compound	symmetry	theory	volume [Å³ per atom]
tetragonal Ba$_{4}$PbO$_{5}$	I4, no. 79	HSE06	20.6
hexagonal Ti$_{2}$BP	P6$_{3}$/mmc, no. 194	PBEsol	13.1